Computed values

According to r²SCAN, chalcopyrite ZnGeAs2 has a barycentre of the filled part of the As 4s band referenced to the valence band edge Ev of -11.11 eV, a per-atom electron population of the occupied As(4p) states of 3.9 and a barycentre of the filled part of the As 4p band referenced to the valence band edge Ev of -3.13 eV.
According to r²SCAN, Y2Ni9Ga (Cmmm) has an average Bader charge of Y of 1.72 e, an average Bader charge of Ni of -0.39 e and an average Bader charge of Ga of 0.07 e.
At the r²SCAN level, Ag2AuF (P4/mmm) shows a cell volume per atom of 15.3 A^3/atom.
At the r²SCAN level, RhPt14Sb (Cmmm) shows an unscreened Drude plasma frequency ħω_p of 6.62 eV, a lowest bare plasma energy over all polarisations of 5.58 eV, a lowest plasmon energy ħω_pl of 22.39 eV, a LSPR quality factor −ε′/ε″ (λ = 633 nm) of 0.98, a solar absorptivity of the opaque material of 22 % and a T_vis of a 10 nm film of 20 %.
According to r²SCAN+rVV10, Y6BiSe5 (C2/m) has a spectral width of the hyperbolic regime of 0.00 eV and an average interband ε₂ between 800 and 2500 nm of 21.
At the r²SCAN level, Sr3Ni2Ge4 (C2/m) shows a NN Ni–Ge separation of 2.31 angstrom and a NN Sr–Ge separation of 3.30 angstrom.
According to r²SCAN, CoRhTe4 (P2_1/c) has a total DOS at the Fermi energy calculated with SOC of 0.19 per eV per atom.
According to r²SCAN, ZrCoIrSn (F-43m) has a per-atom electron population of the occupied Zr(4d) states of 3.2, an EF-referenced center of mass of the occupied Zr 4d partial DOS of -3.20 eV, a per-atom electron population of the occupied Co(3d) states of 7.8, an EF-referenced center of mass of the occupied Co 3d partial DOS of -2.55 eV, a per-atom electron population of the occupied Ir(5d) states of 8.1 and an EF-referenced center of mass of the occupied Ir 5d partial DOS of -3.44 eV.
At the r²SCAN level, Co3Pt (Imm2) shows a site-projected magnetic moment of Pt of 0.42 μB.
According to r²SCAN+rVV10, Tl2NpI4Br2 (C2/m) has a density of states effective mass for electrons of 11 m₀, an electron effective density of states (Nc) at 300 K of 8.7e+20 per cm³, a separation between the lowest conduction band and the next one of the same spin of 0.01 eV, an effective mass of holes of 3.6 m₀, a mdh* of 4.3 m₀ and an effective density of states for holes at T = 300 K of 2.2e+20 per cm³.
According to r²SCAN, WMo2Cr (P4mm) has a Mo-projected spin moment magnitude from a calculation with spin-orbit coupling of 0.14 μB, a Cr-projected spin moment magnitude from a calculation with spin-orbit coupling of 0.41 μB and a net spin moment with SOC of 0.17 μB per formula unit.
According to r²SCAN, ScFe2Si2 (Pbcm) has a ΔE to next VB (same spin) of 0.00 eV.
According to r²SCAN+U, KCr2O4 (P2/m) has a (ρλ)_max (worst transport axis) of 731 ×10⁻¹⁶ Ω m² and a spin polarization of the current of 100 %.
At the r²SCAN level, Mg2CoB6 (Pbam) shows an average QTAIM atomic volume of Mg of 4.8 Å3, an average QTAIM atomic volume of Co of 10.1 Å3 and an average QTAIM atomic volume of B of 9.8 Å3.
According to r²SCAN, ZrPd6Ag (P4/mmm) has a volume-normalized absorption cross section of a small nanosphere in water (400–700 nm) of 11 μm²/μm³ and a volume-normalized absorption cross section of a small nanosphere in water (700–1350 nm) of 6.2 μm²/μm³.
At the r²SCAN level, Ba2Au4ZnSn3 (P-4m2) shows a volume-normalized absorption cross section of a small nanosphere in water (400–700 nm) of 21 μm²/μm³ and a volume-normalized absorption cross section of a small nanosphere in water (700–1350 nm) of 6.3 μm²/μm³.
At the r²SCAN level, PdAgGa4 (Fddd) shows a R at λ = 450 nm of 66 %, a R at λ = 550 nm of 70 %, a R at λ = 633 nm of 65 % and a R at λ = 650 nm of 65 %.
According to HSE06, RbCaBiCl6 (P-31c) has a calculated energy band gap of 5.24 eV.
At the r²SCAN+rVV10 level, YScSb2 (P4/mmm) shows an E_f of -1.23 eV/atom.
At the r²SCAN level, antiperovskite Ni3ZnC shows a density of electronic states at εF of 0.89 per eV per atom.
According to r²SCAN, Ba2Zn5Sn (Cmcm) has a density of electronic states at εF of 0.59 per eV per atom.
According to r²SCAN, La2Ni3PtGe4 (P-4m2) has a plasma frequency ωp of 4.27 eV, an RMS Fermi velocity of 4.89 ×10⁵ m/s, a ρ0 × λ of 13.9 ×10⁻¹⁶ Ω m², a smallest intraband plasma frequency of 3.38 eV, an ωp,max of 4.65 eV and a product of resistivity and electron mean free path along the most favourable axis of 11.7 ×10⁻¹⁶ Ω m².
According to r²SCAN, La2Pt6Ga (C2/m) has a NN Pt–Ga separation of 2.52 angstrom and a NN La–Pt separation of 2.99 angstrom.
At the r²SCAN+SOC level, Hg4BeSe5 (I-4) shows a r2SCAN band gap with spin-orbit coupling of 0.07 eV.